Within LC-ωPBE-D3(BJ)/SMD//B3LYP-D4 with no outer waters, coordination of the CH2N5⁻ anion to [Au(H2O)2]⁺ in water to yield neutral [Au(CH2N5)(H2O)] and release one H2O (ligand, in any protonation state: 5-aminotetrazolate) (remark: the same calculation in ωB97M-V/SMD missed its lab check; the method's mean absolute error on like measurements is 8.8 log units) is found to have a log10 of the binding constant at 25 °C of 17.3.
Within ωB97M-V/SMD//B3LYP-D4 with 12 explicit outer waters, [Cu(H2O)4]⁺(aq) + C2H4N4(aq) ⇌ [Cu(C2H4N4)(H2O)2]⁺(aq) + 2 H2O (ligand, in any protonation state: 3-amino-1,2,4-triazole) (remark: this method missed its lab check; the method's mean absolute error on like measurements is 1.8 log units; a structure keeps a stray imaginary mode) is found to have a log10 of the binding constant at 25 °C of 5.9 and a standard Gibbs energy of reaction at 25 °C of -33.6 kJ/mol.
Within PBE0-D3(BJ)/SMD//B3LYP-D4 with 12 explicit outer waters, the reaction [Cr(H2O)6]³⁺ + Cl⁻ ⇌ [CrCl(H2O)5]²⁺ + H2O in aqueous solution (remark: the same calculation in ωB97M-V/SMD missed its lab check; the method's mean absolute error on like measurements is 2.2 log units) is found to have a log10 of the binding constant at 25 °C of -0.6.
Within PBE0-D3(BJ)/SMD//B3LYP-D4 with 12 explicit outer waters, ligand exchange in water (C2H8N2 + [Ru(C2H8N2)(H2O)4]³⁺ ⇌ [Ru(C2H8N2)2(H2O)2]³⁺ + 2 H2O) (ligand, in any protonation state: ethylenediamine) (remark: the same calculation in ωB97M-V/SMD missed its lab check; the method's mean absolute error on like measurements is 2.2 log units; a structure keeps a stray imaginary mode) is found to have a log10 of the binding constant at 25 °C of 17.7.
Within ωB97M-V/SMD//B3LYP-D4 with no outer waters, the aqueous equilibrium [Y(HO2)(H2O)6]²⁺ + HO2⁻ ⇌ [Y(HO2)2(H2O)5]⁺ + H2O (ligand, in any protonation state: peroxide) (remark: this method missed its lab check; the method's mean absolute error on like measurements is 8.1 log units) is found to have a log10 of the binding constant at 25 °C of 9.6 and a standard Gibbs energy of reaction at 25 °C of -54.9 kJ/mol.
the aqueous complexation of [Co(H2O)6]³⁺ with the dianion C4H4O6²⁻ yielding [Co(C4H4O6)(H2O)4]⁺ plus 2 H2O (ligand, in any protonation state: L-tartrate) was studied in ωB97M-V/SMD//B3LYP-D4 with 12 explicit outer waters (remark: this method missed its lab check; the method's mean absolute error on like measurements is 1.8 log units), where its log10 of the binding constant at 25 °C equals 11.4 and its standard Gibbs energy of reaction at 25 °C equals -65.2 kJ/mol.
Within PBE0-D3(BJ)/SMD//B3LYP-D4 with 12 explicit outer waters, the aqueous equilibrium [Sc(H2O)7]³⁺ + H2PO4⁻ ⇌ [Sc(H2PO4)(H2O)5]²⁺ + 2 H2O (ligand, in any protonation state: phosphate) (remark: the same calculation in ωB97M-V/SMD missed its lab check; the method's mean absolute error on like measurements is 2.2 log units) is found to have a log10 of the binding constant at 25 °C of 6.5.
Within r2SCAN-D4/SMD//B3LYP-D4 with no outer waters, the reaction [Pb(H2O)6]²⁺ + C6H5N3 ⇌ [Pb(C6H5N3)(H2O)4]²⁺ + 2 H2O in aqueous solution (ligand, in any protonation state: benzotriazole) (remark: the same calculation in ωB97M-V/SMD missed its lab check; the method's mean absolute error on like measurements is 8.8 log units) is found to have a log10 of the binding constant at 25 °C of -1.8.
Within PBE0-D3(BJ)/SMD//B3LYP-D4 with 12 explicit outer waters, the reaction [Ga(H2O)6]³⁺ + Cl⁻ ⇌ [GaCl(H2O)5]²⁺ + H2O in aqueous solution (remark: the same calculation in ωB97M-V/SMD missed its lab check; the method's mean absolute error on like measurements is 2.2 log units) is found to have a log10 of the binding constant at 25 °C of -3.3.
Within LC-ωPBE-D3(BJ)/SMD//B3LYP-D4 with no outer waters, [Al(H2O)6]³⁺(aq) + C6H4NO2⁻(aq) ⇌ [Al(C6H4NO2)(H2O)4]²⁺(aq) + 2 H2O (ligand, in any protonation state: picolinate) (remark: the same calculation in ωB97M-V/SMD missed its lab check; the method's mean absolute error on like measurements is 8.8 log units) is found to have a log10 of the binding constant at 25 °C of 18.7.
the reaction [Co(H2O)6]²⁺ + C2H8N2 ⇌ [Co(C2H8N2)(H2O)4]²⁺ + 2 H2O in aqueous solution (ligand, in any protonation state: ethylenediamine) was studied in PBE0-D3(BJ)/SMD//B3LYP-D4 with 12 explicit outer waters (remark: the same calculation in ωB97M-V/SMD missed its lab check; the method's mean absolute error on like measurements is 2.2 log units; a structure keeps a stray imaginary mode), where its log10 of the binding constant at 25 °C equals 11.7.
Within PBE0-D3(BJ)/SMD//B3LYP-D4 with no outer waters, the reaction [Ni(H2O)6]²⁺ + C3H3NS ⇌ [Ni(C3H3NS)(H2O)5]²⁺ + H2O in aqueous solution (ligand, in any protonation state: thiazole) (remark: the same calculation in ωB97M-V/SMD missed its lab check; the method's mean absolute error on like measurements is 8.8 log units) is found to have a log10 of the binding constant at 25 °C of 3.0.
the aqueous equilibrium [Ru(H2O)6]³⁺ + CHN4⁻ ⇌ [Ru(CH2N4)(OH)(H2O)4]²⁺ + H2O (ligand, in any protonation state: tetrazolate) was studied in PBE0-D3(BJ)/SMD//B3LYP-D4 with 12 explicit outer waters (remark: the same calculation in ωB97M-V/SMD missed its lab check; the method's mean absolute error on like measurements is 2.2 log units), where its log10 of the binding constant at 25 °C equals 11.7.
Within PBE0-D3(BJ)/SMD//B3LYP-D4 with no outer waters, [Ag(H2O)5]⁺(aq) + NH3(aq) ⇌ [Ag(NH3)(H2O)3]⁺(aq) + 2 H2O (remark: the same calculation in ωB97M-V/SMD missed its lab check; the method's mean absolute error on like measurements is 8.8 log units; a structure keeps a stray imaginary mode) is found to have a log10 of the binding constant at 25 °C of 7.9.
Within r2SCAN-D4/SMD//B3LYP-D4 with 12 explicit outer waters, the aqueous equilibrium [TiCl3(H2O)3]⁺ + Cl⁻ ⇌ [TiCl4(H2O)2] + H2O (remark: the same calculation in ωB97M-V/SMD missed its lab check; the method's mean absolute error on like measurements is 1.9 log units) is found to have a log10 of the binding constant at 25 °C of -1.8.
[Al(H2O)6]³⁺ + C2H3O2⁻ ⇌ [Al(C2H3O2)(H2O)5]²⁺ + H2O in water (ligand, in any protonation state: acetate) was studied in ωB97M-V/SMD//B3LYP-D4 with 12 explicit outer waters (remark: this method missed its lab check; the method's mean absolute error on like measurements is 1.8 log units), where its log10 of the binding constant at 25 °C equals 3.9 and its standard Gibbs energy of reaction at 25 °C equals -22.1 kJ/mol.
Within PBE0-D3(BJ)/SMD//B3LYP-D4 with no outer waters, [Ga(H2O)6]³⁺(aq) + C3H6NO3⁻(aq) ⇌ [Ga(C3H6NO3)(H2O)4]²⁺(aq) + 2 H2O (ligand, in any protonation state: L-serinate) (remark: the same calculation in ωB97M-V/SMD missed its lab check; the method's mean absolute error on like measurements is 8.8 log units) is found to have a log10 of the binding constant at 25 °C of 23.3.
the aqueous equilibrium [Mg(H2O)6]²⁺ + C6H4O2²⁻ ⇌ [Mg(C6H4O2)(H2O)4] + 2 H2O (ligand, in any protonation state: catecholate) was studied in r2SCAN-D4/SMD//B3LYP-D4 with 12 explicit outer waters (remark: the same calculation in ωB97M-V/SMD missed its lab check; the method's mean absolute error on like measurements is 1.9 log units), where its log10 of the binding constant at 25 °C equals 9.7.
Within ωB97M-V/C-PCM//B3LYP-D4 with no outer waters, [PbCl2(H2O)] + Cl⁻ = [PbCl3]⁻ + H2O in water (remark: the same calculation in ωB97M-V/SMD missed its lab check) is found to have a log10 of the binding constant at 25 °C of 6.9.
[Cu(CN)(H2O)3](aq) + CN⁻(aq) ⇌ [Cu(CN)2(H2O)2]⁻(aq) + H2O (ligand, in any protonation state: cyanide) was studied in r2SCAN-D4/SMD//B3LYP-D4 with no outer waters (remark: the same calculation in ωB97M-V/SMD missed its lab check; the method's mean absolute error on like measurements is 8.8 log units), where its log10 of the binding constant at 25 °C equals 15.4.
the solution equilibrium Cl^- + [FeCl5(H2O)]^2- <=> [FeCl6]^3- + H2O with water as the solvent was studied in ωB97M-V/SMD//B3LYP-D4 with 12 explicit outer waters (remark: this method missed its lab check; the method's mean absolute error on like measurements is 1.8 log units), where its log10 of the binding constant at 25 °C equals -6.0 and its standard Gibbs energy of reaction at 25 °C equals 34.4 kJ/mol.
Within ωB97M-V/C-PCM//B3LYP-D4 with no outer waters, the aqueous equilibrium [Zn(H2O)6]²⁺ + HPO4²⁻ ⇌ [Zn(HPO4)(H2O)5] + H2O (ligand, in any protonation state: phosphate) (remark: the same calculation in ωB97M-V/SMD missed its lab check) is found to have a log10 of the binding constant at 25 °C of 21.1.
the formation of the neutral complex [Pb(SO4)(H2O)3] from [Pb(H2O)6]²⁺ and SO4²⁻ with release of 3 H2O in aqueous solution (ligand, in any protonation state: sulfate) was studied in r2SCAN-D4/SMD//B3LYP-D4 with no outer waters (remark: the same calculation in ωB97M-V/SMD missed its lab check; the method's mean absolute error on like measurements is 8.8 log units), where its log10 of the binding constant at 25 °C equals 12.2.
the formation of [Cu(C3H2O4)2(H2O)]²⁻ from [Cu(C3H2O4)(H2O)3] and C3H2O4²⁻ with release of 2 H2O in aqueous solution (ligand, in any protonation state: malonate) was studied in LC-ωPBE-D3(BJ)/SMD//B3LYP-D4 with no outer waters (remark: the same calculation in ωB97M-V/SMD missed its lab check; the method's mean absolute error on like measurements is 8.8 log units), where its log10 of the binding constant at 25 °C equals 13.0.
ligand exchange in water (C2H7NO + [Ru(C2H7NO)(H2O)4]³⁺ ⇌ [Ru(C2H7NO)2(H2O)2]³⁺ + 2 H2O) (ligand, in any protonation state: ethanolamine) was studied in ωB97M-V/SMD//B3LYP-D4 with 12 explicit outer waters (remark: this method missed its lab check; the method's mean absolute error on like measurements is 1.8 log units; a structure keeps a stray imaginary mode), where its log10 of the binding constant at 25 °C equals 7.3 and its standard Gibbs energy of reaction at 25 °C equals -41.8 kJ/mol.
the anation of [Cu(H2O)4]⁺ by I⁻ to yield [CuI(H2O)3] and H2O in aqueous medium was studied in LC-ωPBE-D3(BJ)/SMD//B3LYP-D4 with no outer waters (remark: the same calculation in ωB97M-V/SMD missed its lab check; the method's mean absolute error on like measurements is 8.8 log units), where its log10 of the binding constant at 25 °C equals 10.1.
Within ωB97M-V/SMD//B3LYP-D4 with 12 explicit outer waters, the aqueous-phase ligand exchange [Ca(H2O)8]²⁺ + C6H5O7³⁻ → [Ca(C6H5O7)(H2O)5]⁻ + 3 H2O (ligand, in any protonation state: citrate) (remark: this method missed its lab check; the method's mean absolute error on like measurements is 1.8 log units) is found to have a log10 of the binding constant at 25 °C of 8.9 and a standard Gibbs energy of reaction at 25 °C of -51.0 kJ/mol.
Within ωB97M-V/SMD//B3LYP-D4 with no outer waters, the association of [Cu(C3H4N2)(H2O)4]²⁺ and C3H4N2 yielding [Cu(C3H4N2)2(H2O)4]²⁺ in aqueous medium (ligand, in any protonation state: imidazole) (remark: this method missed its lab check; the method's mean absolute error on like measurements is 8.1 log units) is found to have a log10 of the binding constant at 25 °C of 5.6 and a standard Gibbs energy of reaction at 25 °C of -32.0 kJ/mol.
the reaction of [Zn(H2O)6]²⁺ with NO2⁻ in water to give [Zn(NO2)(H2O)4]⁺ and 2 H2O (ligand, in any protonation state: nitrite) was studied in ωB97M-V/SMD//B3LYP-D4 with 12 explicit outer waters plus a DLPNO-CCSD(T) correction found without them (remark: the same calculation in ωB97M-V/SMD missed its lab check; the method's mean absolute error on like measurements is 2.3 log units), where its log10 of the binding constant at 25 °C equals 5.0.
the ligand-exchange equilibrium [In(H2O)6]³⁺ + C8H4O4²⁻ ⇄ [In(C8H5O4)(OH)(H2O)4]⁺ + H2O in aqueous medium (ligand, in any protonation state: phthalate) was studied in ωB97M-V/SMD//B3LYP-D4 with no outer waters (remark: this method missed its lab check; the method's mean absolute error on like measurements is 8.1 log units), where its log10 of the binding constant at 25 °C equals 16.5 and its standard Gibbs energy of reaction at 25 °C equals -94.2 kJ/mol.
[Fe(H2O)6]³⁺ + CHO2⁻ ⇌ [Fe(CH2O2)(OH)(H2O)4]²⁺ + H2O in water (ligand, in any protonation state: formate) was studied in ωB97M-V/SMD//B3LYP-D4 with no outer waters (remark: this method missed its lab check; the method's mean absolute error on like measurements is 8.1 log units), where its log10 of the binding constant at 25 °C equals 12.3 and its standard Gibbs energy of reaction at 25 °C equals -70.3 kJ/mol.
Within ωB97M-V/SMD//B3LYP-D4 with no outer waters, the reaction [Pd(H2O)4]²⁺ + SO4²⁻ ⇌ [Pd(SO4)(H2O)3] + H2O in aqueous solution (ligand, in any protonation state: sulfate) (remark: this method missed its lab check; the method's mean absolute error on like measurements is 8.1 log units) is found to have a log10 of the binding constant at 25 °C of 15.4 and a standard Gibbs energy of reaction at 25 °C of -87.9 kJ/mol.